r²SCAN run on low-density amorphous InGaZnO4 (5.53 g/cm³), In atom (bonded to 6 O at 2.11 to 2.32 Å) (the higher in coupling of 2 such), non-defective cell, melt-quench realization 5 (remark: such values missed their lab check, which had only other elements; a learned potential made the glass; the sign means little, as η is near 1) finished: ¹¹⁵In C_Q = 139 MHz, EFG asymmetry parameter η = 0.98
HSE06-D3(BJ)//r2SCAN+rVV10 run on amorphous SiO2 surface bearing 4.1 OH groups per nm², reaction O-H* + CoCp(CO)2 → O-Co(CO)2* + CpH (CoCp(CO)2 = dicarbonyl(cyclopentadienyl)cobalt), supercell area of 1.45 nm² (remark: r2SCAN+rVV10 missed its lab check on barriers; a lower path may exist; one patch of a glass that a learned potential made; other bonds change too; the slab has a lower form) finished: activation barrier relative to the adsorbed state = 1.99 eV, energy of the transition state with respect to the separated reactants = 1.05 eV